{"formula": "a-InGaZnO4 at a low density of 4.75 g/cm³", "case": "H atom (neighbours Ga at 1.63 Å (which has 3 O), Zn at 1.74 Å (3 O); nearest O at 2.71 and 2.77 Å) at an O vacancy holding one H (charge 0; as H on metal; the missing O was bonded to 2 Ga and 1 Zn; nearest metals Zn at 1.7 Å, Ga at 1.7 Å, Ga at 2.7 Å, Ga at 3.6 Å and In at 3.8 Å)", "xc": "r2SCAN", "remark": "not checked against measurements; a learned potential made the glass; it may ionize in a larger cell; this form is never the stable one in HSE06", "¹H Fermi contact hyperfine coupling [MHz]": 9.9, "A_min(¹H) (hyperfine principal value of smallest magnitude) [MHz]": 9.0, "¹H hyperfine interaction along the principal axis of second-strongest coupling [MHz]": 9.4, "principal hyperfine parameter Aii of ¹H (largest in magnitude) [MHz]": 11.4}
{"formula": "beta-Si3N4", "sg": "P63/m", "case": "P on Si's site, charge -2, spin 1/2, about C1 symmetry, nucleus: Si with 4 N at 1.72 to 1.74 Å, 5.18 Å from the atom with the most spin", "xc": "HSE06", "remark": "this charge is never the stable one", "Voronoi spin population of the atom [electrons]": 0.001, "s contribution to the site's PAW-sphere spin magnetisation [electrons]": 0.001, "p-projected spin magnetization within the atom's PAW sphere [electrons]": 0.001}
{"formula": "wurtzite Al0.67Sc0.33N with Ca on 4.17% of the cation sites and Ti on 4.17% of the cation sites", "case": "stress-free, one quasi-random Al28Sc16Ti2Ca2N48 cell, single domain", "xc": "r2SCAN", "remark": "not checked against measurements", "elastic stiffness coefficient c11 (Voigt notation) [GPa]": 287, "elastic stiffness coefficient c12 (Voigt notation) [GPa]": 145, "elastic stiffness coefficient c13 (Voigt notation) [GPa]": 130, "elastic stiffness coefficient c33 (Voigt notation) [GPa]": 195, "elastic stiffness coefficient c44 (Voigt notation) [GPa]": 96}
{"formula": "amorphous Ga2O3", "case": "O atom (neighbours Ga at 1.85 Å (which has 4 O), Ga at 1.89 Å (5 O), Ga at 2.04 Å (5 O); 2.37 Å from the defect) at an O vacancy (charge +2; the missing O was bonded to 3 Ga; nearest metals Ga at 2.1 Å, Ga at 2.1 Å, Ga at 2.3 Å, Ga at 2.7 Å and Ga at 3.1 Å)", "xc": "r2SCAN ΔSCF", "remark": "not checked against measurements; a learned potential made the glass; without the cell's charged background, about 0.2 eV higher per unit of positive charge", "O 1s core-level binding energy shift relative to the O average in the defect-free film [eV]": 0.22}